Simulation summary

[harmonic transition-state theory on optB88-vdW//rev-vdW-DF2] elementary step CH3CCH* → CH3C* + CH* on RhAl(110) with mixed Al/Rh termination (remark: the same calculation in rev-vdW-DF2 missed its lab check on barriers): 200 °C forward rate constant, log10(k/s⁻¹) = -7.0, 300 °C forward rate constant, log10(k/s⁻¹) = -3.5, 400 °C forward rate constant, log10(k/s⁻¹) = -1.1, log10 of the site-normalized backward rate constant in s⁻¹ at unit coverages, 300 °C = 7.2, log10 of the reactive sticking coefficient at 300 °C = -2.1